First-principles data

crystal  system  method  remark  harmonic frequency [cm-1]
otherwise H-terminated Si(001)-2×1  gain peak (mostly the Si-H stretch of SiH bonded to Ge and two Si) in the infrared difference spectrum (after less before, reacting groups only, field normal to the surface, 20 cm-1 line width) of the step GeH4(g) → GeH3* + H* (at the two atoms of one dimer (bare Si and bare Ge)), lateral cell size 2.4 nm²  r2SCAN+rVV10  the product may have lower forms  2154